DFT results

At the PBE+D3(BJ) level, Mo2 O8 Zr1 (P-3m1) (under biaxial strain of +0.75% in the (0001) plane) shows an energy relative to the unstrained cell of 0.753 meV/atom and a mean in-plane stress, positive in tension of 0.737 GPa.
At the SevenNet-0 (machine-learned potential) level, a 2D slab of Se4 Sn1 V1 (biaxial in-plane strain ε = -0.8%) shows an energy relative to the unstrained cell of 0.707 meV/atom and a mean in-plane stress, positive in tension of -0.366 N/m.
At the PET-OMat-S (machine-learned potential) level, ordered Ge0.125Si0.875 (R3) (under biaxial strain of -3% in the (0001) plane) shows an energy relative to the unstrained cell of 17.77 meV/atom and a mean in-plane stress, positive in tension of -5.102 GPa.
According to PET-OMAD-S (machine-learned potential), a 2D slab of Nb1 Se2 (uniaxial Δa/a0 = +2%, with a the shortest lattice vector) has an energy relative to the unstrained cell of 2.291 meV/atom and a uniaxial stress, positive in tension of 1.111 N/m.
At the rigid-ion Morse (force field) level, ordered Ge0.25Si0.75O2 (P2/m) (under biaxial strain of +1% in the (001) plane) shows an energy relative to the unstrained cell of 3.059 meV/atom and a mean in-plane stress, positive in tension of 5.705 GPa.
At the PET-OMAD-S+D3(BJ) (machine-learned potential) level, ordered MoS0.5Se1.5 (Imm2) ((010) in-plane biaxial strain of +2%, no out-of-plane cell relaxation) shows an energy relative to the unstrained cell of 11.23 meV/atom and a mean in-plane stress, positive in tension of 4.787 GPa.
At the PET-OMAD-S (machine-learned potential) level, Hf1 Si8 Ti2 Zr1 (Cm) (under biaxial strain of +0.8% in the (001) plane) shows an energy relative to the unstrained cell of 1.677 meV/atom and a mean in-plane stress, positive in tension of 2.244 GPa.
According to non-SCC DFTB (tight binding), alpha-quartz SiO2 (P3121) (under biaxial strain of -2% in the (0001) plane) has an energy relative to the unstrained cell of 2.460 meV/atom and a mean in-plane stress, positive in tension of -1.671 GPa.
According to MACE-MPA-0 (machine-learned potential), Cd2 Mg1 Mn1 S4 (Pm) (sheared by +3.6% between the [100] and [001] axes) has an energy relative to the unstrained cell of 1.320 meV/atom and a shear stress of 0.483 GPa.
At the PBE+D3 level, 2H-CuInO2 (P63/mmc) (-1% biaxial strain in the (0001) plane) shows an energy relative to the unstrained cell of 1.648 meV/atom and a mean in-plane stress, positive in tension of -1.836 GPa.
According to MACE-MPA-0 (machine-learned potential), Hf2CN (R-3m) (+1% biaxial strain in the (0001) plane, other dimensions held) has an energy relative to the unstrained cell of 5.020 meV/atom and a mean in-plane stress, positive in tension of 6.571 GPa.
At the PET-OMAD-S+D3(BJ) (machine-learned potential) level, ordered AlP0.5As0.5 (R3m) (under biaxial strain of -2.4% in the (11-20) plane) shows an energy relative to the unstrained cell of 11.40 meV/atom and a mean in-plane stress, positive in tension of -3.671 GPa.
At the PBE+D3(BJ) level, Bi5 Sb1 Te6 (P3m1) (under biaxial strain of +0.75% in the (0001) plane) shows an energy relative to the unstrained cell of 0.682 meV/atom and a mean in-plane stress, positive in tension of 0.462 GPa.
According to MACE-MPA-0 (machine-learned potential), trigonal LiNbO3 (under biaxial strain of +1.5% in the (0001) plane) has an energy relative to the unstrained cell of 3.056 meV/atom and a mean in-plane stress, positive in tension of 2.854 GPa.
At the DFT (PBE) level, YSc3In2N6 (Cm) (-2.25% uniaxial strain along [100]) shows an energy relative to the unstrained cell of 4.557 meV/atom and a uniaxial stress, positive in tension of -5.151 GPa.
At the PET-MAD-S 1.6 (machine-learned potential) level, MgZn3S4 (P3m1) (-1.2% uniaxial strain along [0001]) shows an energy relative to the unstrained cell of 0.989 meV/atom and a uniaxial stress, positive in tension of -1.288 GPa.
According to PET-OMAD-S (machine-learned potential), B1 C1 Ta4 (I422) (sheared by +4.5% between the [001] and [100] axes) has an energy relative to the unstrained cell of 11.93 meV/atom and a shear stress of 6.580 GPa.
At the MACE-MPA-0 (machine-learned potential) level, Ge (P43212) (+0.75% uniaxial strain along [110]) shows an energy relative to the unstrained cell of 0.327 meV/atom and a uniaxial stress, positive in tension of 0.648 GPa.
According to DFT-LDA, a 2D slab of Br1 Ge2 P1 (biaxial in-plane strain ε = +1%) has an energy relative to the unstrained cell of 1.244 meV/atom and a mean in-plane stress, positive in tension of 0.951 N/m.
According to DFT (PBE), F6 Li1 P1 (R-3) (under biaxial strain of +3% in the (0001) plane) has an energy relative to the unstrained cell of 1.295 meV/atom and a mean in-plane stress, positive in tension of 0.772 GPa.
According to PET-OMat-S (machine-learned potential), Sr3Zr2NbO9 (P-3m1) (+0.75% uniaxial strain along [11-20]) has an energy relative to the unstrained cell of 0.415 meV/atom and a uniaxial stress, positive in tension of 1.290 GPa.
According to vdW-DF-C09, B6 Sr1 (Pm-3m) (-2.4% axial strain along [110] at fixed cross-section) has an energy relative to the unstrained cell of 5.554 meV/atom and a uniaxial stress, positive in tension of -7.111 GPa.
According to MACE-MPA-0 (machine-learned potential), SnWO5 (Pmc21) (+2% uniaxial strain along [001]) has an energy relative to the unstrained cell of 0.768 meV/atom and a uniaxial stress, positive in tension of 0.750 GPa.
According to PET-OMat-S (machine-learned potential), N6 Nb5 (P63/mcm) (under biaxial strain of +3% in the (11-20) plane) has an energy relative to the unstrained cell of 30.71 meV/atom and a mean in-plane stress, positive in tension of 13.87 GPa.
According to CHGNet 0.3.0 (machine-learned potential), F1 Mg2 Sc1 Se3 (P-6m2) (under biaxial strain of +1.5% in the (0001) plane) has an energy relative to the unstrained cell of 2.478 meV/atom and a mean in-plane stress, positive in tension of 1.295 GPa.
At the MACE-MPA-0 (machine-learned potential) level, Fe1 Ni6 Pt1 (Fm-3m) (uniaxial strain ∥ [111]: -3%) shows an energy relative to the unstrained cell of 11.42 meV/atom and a uniaxial stress, positive in tension of -10.44 GPa.
According to DFT (PBE), willemite-II Si3N4 (uniaxial strain ∥ [001]: +3%) has an energy relative to the unstrained cell of 6.470 meV/atom and a uniaxial stress, positive in tension of 7.268 GPa.
According to MACE-MPA-0 (machine-learned potential), S2 Se1 Te1 Zn4 (Pmm2) (under biaxial strain of -3% in the (010) plane) has an energy relative to the unstrained cell of 13.73 meV/atom and a mean in-plane stress, positive in tension of -3.174 GPa.
According to DFT (PBE), ordered Si0.5Ge0.5 (P-3m1) ((0001) in-plane biaxial strain of +4.5%, no out-of-plane cell relaxation) has an energy relative to the unstrained cell of 47.98 meV/atom and a mean in-plane stress, positive in tension of 7.000 GPa.
At the WC level, O3 Pb1 Ti1 (P4mm) ((100) in-plane biaxial strain of +3.6%, no out-of-plane cell relaxation) shows an energy relative to the unstrained cell of 22.71 meV/atom and a mean in-plane stress, positive in tension of 7.212 GPa.
At the PET-OMAD-S (machine-learned potential) level, ordered Sc0.5Ga0.5N (P4/mmm) (-2.4% axial strain along [100] at fixed cross-section) shows an energy relative to the unstrained cell of 9.013 meV/atom and a uniaxial stress, positive in tension of -11.78 GPa.
At the PET-OMat-S (machine-learned potential) level, Nb1 Si8 Ti1 V2 (Pmm2) (under biaxial strain of -1% in the (001) plane) shows an energy relative to the unstrained cell of 2.892 meV/atom and a mean in-plane stress, positive in tension of -3.380 GPa.